Simulation summary

thermal atomic layer deposition of rhodium on Rh(111) with Rh(acac)(CO)₂ followed by NH₃ and then H₂, doses: 10 Pa for 2 s then 100 Pa for 10 s then 100 Pa for 10 s, with 5 s purges, acac: acetylacetonate by a mean-field microkinetic model on r2SCAN+rVV10//rev-vdW-DF2 (worse than guessing on published processes) (remark: this model missed its lab check; the model has no sink for the precursor's carbon, so any that stays limits growth; saturation is unsure, as dense layers rebuild the surface; the slab's lower magnetic state isn't used; no growth of Rh; that may be false, as this functional puts deposition too far uphill) => net Rh GPC at 100 °C 0.00 atoms/nm²